First-principles data

At the DFT-HSE06 level, a Zn_Ga center (site 2 of 2) in In2Ga2SSe3 (#156) (1 out of 8) shows a computed occupied-unoccupied gap of 0.000 eV. At the HSE06@PBE level, potassium tetrachloropalladate(II) (K2PdCl4) (#123) shows a computed occupied-unoccupied gap of 3.117 eV. At the DFT (LDA) level, a neutral Ge_i center in ordered GeS0.25Te0.75 (#8) (calculated in a cell of 32 atoms) shows a computed occupied-unoccupied gap of 0.000 eV. According to optB86b-vdW, a Sn_Sb center in InAlPSb (#160) (1 out of 7) has a computed occupied-unoccupied gap of 0.000 eV. According to r²SCAN+rVV10, a neutral Zr_i center in Zr3Te2S (#155) (calculated in a cell of 24 atoms) has a computed occupied-unoccupied gap of 0.000 eV. According to PBE0@PBE, a neutral Cd vacancy in a sheet of CdBiO2Cl (20-atom cell) has a computed occupied-unoccupied gap of 2.680 eV. According to DFT-PBE, a neutral Vac_O center (4-fold site) in β-manganese pyrovanadate (calculated in a cell of 33 atoms) has a computed occupied-unoccupied gap of 0.000 eV. At the HSE06+D3(BJ) level, an In_Cd center in zinc blende cadmium selenide (#216) (1 out of 16) shows a computed occupied-unoccupied gap of 0.000 eV and a largest single-site spin moment (m_max) of 0.066 μ_B. At the DFT-r2SCAN level, a Ge_Al center (site 2 of 3) in ordered Ga0.5Al0.5As (#156) (16.7% Ge doping) shows a computed occupied-unoccupied gap of 0.000 eV. According to DFT-PBE, HgZnSSe (#160) (at a (0001) biaxial strain of +3%, indices referred to the ordered structure's axes) has a computed occupied-unoccupied gap of 0.000 eV. At the r²SCAN+D3(BJ) level, a neutral V_Te center in ordered GaTe0.5Se0.5 (#164) (calculated in a cell of 32 atoms) shows a computed occupied-unoccupied gap of 0.110 eV. According to DFT-HSE06, PtPdTe4 (#14) has a computed occupied-unoccupied gap of 0.035 eV.